Computed values

At the LAK ΔSCF on r2SCAN geometries level, a Ga atom (with a share of the trapped electrons; neighbours O at 1.86, 1.94, 1.98 and 2.26 Å; nearest metal Ga at 2.53 Å; 1.81 Å from the defect) at an O vacancy with one H 3.0 Å away (charge -1; as H on metal; the missing O was bonded to 3 Ga; the metals nearest to the vacant site are Ga at 1.5 Å, Ga at 1.8 Å, Ga at 2.3 Å, Ga at 3.2 Å and Ga at 3.5 Å) in amorphous-phase Ga2O3 (remark: not checked against measurements; a learned potential made the glass; metals trap two of the electrons; without the cell's charged background, about 0.2 eV higher per unit of positive charge) shows a Ga 2p XPS binding energy shift vs. the mean over Ga atoms in the defect-free film of -0.31 eV. At the LAK ΔSCF on r2SCAN geometries level, a Ga atom (with a share of the trapped electrons; neighbours O at 1.89, 1.90 and 2.03 Å; nearest metal In at 2.62 Å; 2.48 Å from the defect) at interstitial H (charge -1; as a hydroxyl; nearest metals Ga at 2.5 Å, Ga at 2.5 Å, Ga at 2.6 Å, Ga at 2.6 Å and Ga at 3.0 Å) in amorphous In-Ga oxide (In:Ga = 1:5) (remark: not checked against measurements; a learned potential made the glass; metals trap two of the electrons, and in HSE06 such forms are almost never as stable as charge +1; without the cell's charged background, about 0.2 eV higher per unit of positive charge) shows a Ga 2p XPS binding energy shift vs. the mean over Ga atoms in the defect-free film of -0.61 eV. According to r2SCAN ΔSCF, the metal atom (of those within 4 Å) whose 1s level changes most at an O vacancy (charge +2) in amorphous Ga-Zn-O with Ga:Zn = 5:1 (remark: not checked against measurements; a learned potential made the glass; without the cell's charged background, about 0.2 eV higher per unit of positive charge; some sites include a lasting rearrangement of the glass) has a mean Ga 2p core-level binding-energy shift over 28 Ga sites (relative to the Ga mean in the defect-free film) of 0.49 eV, a Ga 2p BE shift vs. the defect-free film's Ga mean (lowest of 28 Ga sites) of -0.20 eV, a shift in Ga 2p core-electron binding energy (ΔCEBE) from the Ga average of the film without defects, maximum of 28 gallium sites of 1.16 eV, a Ga 2p XPS binding-energy shift from the element's average in the defect-free film (mean over the 22 sites 4-fold coordinated by O) of 0.55 eV and a Ga 2p XPS binding-energy shift from the element's average in the defect-free film (mean over the 5 sites 5-fold coordinated by O) of 0.08 eV. At the LAK ΔSCF on r2SCAN geometries level, a Ga atom (neighbours O at 1.86, 1.86, 1.91 and 2.11 Å; H at 1.63 Å; nearest metal Zn at 2.97 Å; 1.63 Å from the defect) at an O vacancy holding one H (charge -1; as H on metal; the missing O was bonded to 1 In, 2 Ga and 1 Zn; nearest metals Ga at 1.6 Å, Ga at 1.8 Å, Zn at 2.5 Å, In at 2.8 Å and Ga at 3.3 Å) in amorphous In-Ga-Zn oxide (In:Ga:Zn = 2:3:1) (remark: not checked against measurements; a learned potential made the glass; metals trap two of the electrons, and in HSE06 such forms are almost never as stable as charge +1; without the cell's charged background, about 0.2 eV higher per unit of positive charge) shows a Ga 2p XPS binding energy shift vs. the mean over Ga atoms in the defect-free film of -0.62 eV. According to r2SCAN ΔSCF, interstitial hydrogen in zincblende gallium antimonide (charge +1, atom: Ga with 1 H at 1.81 Å and 3 Sb at 2.62 Å, 1.8 Å from the defect) (remark: such values missed their lab check, which had only other elements; one k-point can split like atoms by about 0.3 eV; less sure, as charge may have moved towards the hole) has a Ga 2p core-electron binding energy shift (ΔCEBE) relative to the pristine lattice of 0.58 eV and a core-hole screening component of the gallium 2p XPS chemical shift vs. the defect-free crystal of 0.00 eV. At the r2SCAN ΔSCF level, a Ga atom (neighbours O at 1.91, 1.93, 1.94, 2.03, 2.09 and 2.20 Å; nearest metal Ga at 2.78 Å; 3.76 Å from the defect) at an O vacancy (charge +2; the missing O was bonded to 3 Ga; nearest metals Ga at 1.9 Å, Ga at 2.2 Å, Ga at 2.6 Å, In at 2.8 Å and Ga at 3.1 Å) in amorphous In-Ga-O with In:Ga = 1:2 (remark: not checked against measurements; a learned potential made the glass; includes a lasting rearrangement of the glass; without the cell's charged background, about 0.2 eV higher per unit of positive charge) shows a Ga 2p XPS binding energy shift vs. the mean over Ga atoms in the defect-free film of -0.08 eV. According to HSE06 ΔSCF on r2SCAN geometries, a Ga atom (neighbours O at 1.79, 1.80, 1.89 and 1.91 Å; nearest metal In at 2.80 Å; 2.71 Å from the defect) at an O vacancy (charge +2; the missing O was bonded to 3 Ga; nearest metals Ga at 2.4 Å, Ga at 2.7 Å, Ga at 2.9 Å, Ga at 3.3 Å and Ga at 3.5 Å) in amorphous 1:4:1 indium-gallium-zinc oxide (remark: not checked against measurements; a learned potential made the glass; without the cell's charged background, about 0.2 eV higher per unit of positive charge) has a Ga 2p XPS binding energy shift vs. the mean over Ga atoms in the defect-free film of 0.43 eV. At the PBEsol ΔSCF on r2SCAN geometries level, an arsenic vacancy paired with a copper-for-gallium substitution in cubic gallium(III) arsenide (charge +1, atom: Ga with 3 As at 2.39 to 2.40 Å, 3.0 Å from the defect) (remark: such values missed their lab check, which had only other elements; one k-point can split like atoms by about 0.3 eV; less sure, as charge may have moved towards the hole) shows a Ga 2p core-electron binding energy shift (ΔCEBE) relative to the pristine lattice of 0.73 eV. According to PBEsol ΔSCF on HSE06 geometries, a Ga atom (bonded to 5 O at 1.85 to 2.13 Å; 2.7 Å from the defect's centre; 4.3 Å into the amorphous InGaZnO4 from the interface) at an O vacancy with added F (charge +1; 1.9 Å into the amorphous InGaZnO4 from the interface) in a stack of model 2 of an amorphous SiO2 film on amorphous InGaZnO4 (remark: atoms' shifts narrowly missed their lab check; one small model of the interface) has a ΔBE (Ga 2p, same atom, with defect minus without) of 0.35 eV, an initial-state contribution to the Ga 2p core-level shift relative to the same atom without the defect of 0.34 eV and a Ga 2p chemical shift due to final-state effects, relative to the same atom in the defect-free system of 0.01 eV.